Simulation summary

When ordered W0.625Mo0.375(214) surface (P4/mmm, tetragonal) is calculated with r2SCAN, the work function Φ is 4.19 eV. When the (001) surface of Zr8ON2 (C2/m) is calculated with r2SCAN, the work function Φ is 3.78 eV. We ran r2SCAN on CeIrZn2(100) surface (Cmcm, orthorhombic) and found that its work function Φ is 3.52 eV. We ran vdW-DF-cx on the (010) surface of TaTe3 (Cmcm) and found that its work function Φ is 4.91 eV. We ran r2SCAN on Hf2NZn(10-10) surface (P6_3/mmc, hexagonal) and found that its work function Φ is 3.53 eV. We ran RPBE on Al6CuRu5(112) surface (Immm, orthorhombic) and found that its work function Φ is 4.40 eV. We ran r²SCAN+rVV10 on La3Pd4(10-10) surface (R-3, rhombohedral) and found that its work function Φ is 2.84 eV. We ran r²SCAN+rVV10 on the (100) surface of rock-salt LuS (Fm-3m) and found that its work function Φ is 2.43 eV. We ran r2SCAN on the (312) surface of W4Mo (I4/m) and found that its work function Φ is 4.24 eV. When Co4La3Si4(107) surface (Immm, orthorhombic) is calculated with r2SCAN, the work function Φ is 3.60 eV. We ran r2SCAN on Mo5W7(061) surface (Cmmm, orthorhombic) and found that its work function Φ is 4.70 eV. We ran r2SCAN on AuSnTi6(312) surface (Pm-3, cubic) and found that its work function Φ is 3.58 eV.